Simulation summary

NpScK2Se4 [P2/m] was studied in r2SCAN+rVV10, where its hole effective mass along [010] equals 0.26 m0, its hole effective mass at 2° from the normal to the bc plane equals 5.8 m0 and its m* of holes at 2° from the c-axis equals 20 m0.
Within DFT (r2SCAN), GaCuFrF6 [Imma] is found to have a hole effective mass along [001] of 16 m0 and a hole effective mass along [010] of 18 m0.
C8H14O2N2 [P-1] was studied in r2SCAN+rVV10, where its m*h (5° off [110]) equals 0.61 m0 and its hole effective mass mh* at 11° from the (001) normal equals 4.0 m0.
VAlO4 [P2/c] was studied in DFT (r2SCAN), where its hole effective mass at 8° from the normal to the bc plane equals 0.64 m0, its m* of holes at 8° from the c-axis equals 1.0 m0 and its hole effective mass along [010] equals 26 m0.
C7H14O6 [C2] was studied in r2SCAN+rVV10, where its hole effective mass mh* at 10° from the (001) normal equals 21 m0 and its hole effective mass at 10° from the a axis equals 47 m0.
CuFr5O2Se [P4/mmm] was studied in r2SCAN+rVV10, where its hole effective mass in the ab plane equals 1.7 m0.
Within r2SCAN+rVV10, PaSc2Tl2S6 [C2/m] is found to have a hole effective mass along [010] of 17 m0, a hole effective mass at 7° from the a axis of 22 m0 and a hole effective mass mh* at 7° from the (001) normal of 47 m0.
LiPuH2Cl8 [P-1] was studied in r2SCAN+rVV10, where its effective hole mass parallel to a equals 3.4 m0.
Within DFT (r2SCAN), Mo2CuO7 [P2/c] is found to have a hole effective mass at 3° from the a axis of 43 m0.
Ba3Te2Se [P-3m1] was studied in r2SCAN+rVV10, where its hole effective mass in the ab plane equals 0.70 m0 and its hole effective mass along [001] equals 0.97 m0.
Within r2SCAN+U, V3O5F [Pc] is found to have a hole effective mass at 16° from the normal to the bc plane of 11 m0, a hole effective mass along [010] of 16 m0 and a m* of holes at 16° from the c-axis of 17 m0.
Within r2SCAN+rVV10, RhSF [P3m1] is found to have a hole effective mass in the ab plane of 1.7 m0 and a hole effective mass along [001] of 0.81 m0.